Computed values

When a Cl atom (in Cl4W; bonded to W, and to Ni of the surface; one of 2 alike) of reacted WCl6 (split into Cl4W (on Ni and Si) and 2 × Cl (on Si)) on clean NiSi(010) (Pnma setting, b the shortest axis) (coverage 0.89 per nm²) is calculated with r2SCAN+rVV10 (remark: the thin slab distorts; the surface is metastable, as it has a lower form; other products may be lower), the interatomic distance between bonded Cl and W atoms is 2.41 Å, the chlorine–nickel bond distance to the surface is 2.30 Å and the vertical position with respect to the top non-H surface atom prior to adsorption is 2.3 Å.